Computed values

formula & space group & case & functional & remark & result & lab value \\
\hline
monoclinic Te & C2/m & under 1 GPa pressure & DFT (PBEsol) & - & lattice constant a 7.458 Å; lattice constant b 4.301 Å; lattice constant c 5.688 Å; density 6.968 g/cm³; mean distance to the nearest neighbour 3.093 Å; shortest distance from Te to its first shell of neighbours 3.092 Å & Te (hexagonal-rhombohedral, metallic, P3121) at ambient pressure: density = 6.24 g/cm³ \\
hexagonal N2 Ta1 Ti1 & P6̄ & - & DFT (PBEsol) & - & density of states within about 0.4 eV of the Fermi level 0.358 states/eV per atom & - \\
SnGeSi14 & P-42m & - & GLLB-SC & - & mean electron effective mass 0.27 electron masses & - \\
orthorhombic C1 Hf2 Mo3 N3 Si1 & Imm2 & - & DFT (PBEsol) & - & density 9.695 g/cm³; mean distance to the nearest neighbour 2.143 Å; lattice constant a 3.084 Å; lattice constant b 4.356 Å; lattice constant c 18.53 Å & - \\
tetragonal CaSi₂ & - & at the lattice parameters of EuSi₂ & LAK & - & density of states within about 0.2 eV of the Fermi level 0.238 states/eV per atom & - \\
orthorhombic I6 K4 Pb1 & Pbam & - & DFT (PBE) & - & computed smallest direct gap 3.128 eV & - \\
monoclinic Cu1 Ti2 W2 & Cm & [010] axis strained uniaxially by -1% & EAM (force field) & doubtful: it relaxed to a cell whose proportions differ from the given one's by over 8% & volume 15.9 Å³ per atom & - \\
tetragonal Bi1 Br1 O1 & P4/nmm & at the lattice parameters of BiOCl & DFT-LDA & doubtful & hole mass (harmonic mean over directions) 0.981 m_e & - \\
monoclinic Al2 N3 Y1 & Cm & - & GLLB-SC & - & mean electron effective mass 0.30 electron masses & - \\
rhombohedral H4 Sc1 Zr1 & R3̄m & - & WC & - & density of states within about 0.2 eV of the Fermi level 0.253 states/eV per atom & - \\
CoCu & Cm & - & DFT (PBEsol) & - & lattice constant a 10.89 Å; lattice constant b 2.474 Å; lattice constant c 4.971 Å; density 9.358 g/cm³; mean distance to the nearest neighbour 2.418 Å; β of the conventional cell 103.2 ° & - \\
hexagonal In1 Pb1 Si1 & P6₃/mmc & under 0.5 GPa pressure & SCAN & - & density of states within about 0.2 eV of the Fermi level 0.411 states/eV per atom & - \\